crystal  space group  case  lab value  method  remark  result
ordered InAs0.4Sb0.6  Cm, monoclinic  neutral O interstitial defect, 30-atom cell  undoped InAs0.4Sb0.6 (alloy, F-43m): optical gap 0.1 eV (298 K, approximate composition of gap minimum; may be raised by Moss-Burstein shift, optical absorption)  HISS+SOC  -  theoretical widest gap in the density of states around EF 0.276 eV; theoretical energy gap between occupied and unoccupied states 0.276 eV
RbKZnGe  Amm2  -  -  vdW-DF2  -  formation energy per atom -0.30 eV/atom
Sc2MoGa5 (100)  I4mm, tetragonal  6.1 Å film  -  r2SCAN  -  workfunction 4.37 eV
Zr4O  Pm-3m  -  -  PBEsol  -  electronic DOS in a window of about ±0.4 eV centered on the Fermi energy 0.829 states/eV per atom
TiVGe (001)  I4/mmm, tetragonal  6.9 Å film  -  optB88-vdW  doubtful: it includes the strain energy of another functional's geometry  surface energy γ 1.71 J m-2
PtAg2 (100)  P2/m, monoclinic  13.8 Å film  -  EAM (force field)  -  surface energy γ 1.09 J m-2
Fe4Pt5  I4/mmm, tetragonal  neutral Pt vacancy (next to 6 Fe and 6 Pt), 27-atom cell  -  r2SCAN  -  mean outward displacement of first-shell atoms from the defect site -0.071 Å; greatest distance moved by any host atom 0.175 Å
Nb3TiC2Ge2  P3m1  -  -  r2SCAN  -  mean atomic volume 14.1 A^3/atom
Sc2Pt3Al  R-3m, rhombohedral  -  -  r2SCAN  -  electronic DOS in a window of about ±0.4 eV centered on the Fermi energy 0.500 states/eV per atom
Au3Ag2Zn2  C2/m, monoclinic  -  -  PBEsol  -  electronic DOS in a window of about ±0.4 eV centered on the Fermi energy 0.252 states/eV per atom
WIrRh2  Amm2, orthorhombic  neutral Ir-on-W antisite defect (site 2 of 2), 32-atom cell  -  HSE06  -  electronic DOS in a window of about ±0.4 eV centered on the Fermi energy 0.612 states/eV per atom
InBiTe  Pnma  (010) surface, 8.9 Å film  -  vdW-DF3-opt2  doubtful: it includes the strain energy of another functional's geometry  surface energy γ 0.58 J m-2